Q: What does r2SCAN give for ScPdNdSe3 in #11?
A: The formation energy is -1.72 eV per atom.

Task: estimate the r2SCAN+rVV10 result for GaLiCsI3 in #11.
Answer: formation energy -1.12 eV per atom

Task: estimate the r2SCAN+rVV10 result for AlZnCu2Te4 in #121.
Answer: formation energy -0.34 eV per atom

Q: What does r2SCAN give for K2MgB4N4H20 in I41/a?
A: The formation energy is -0.45 eV per atom.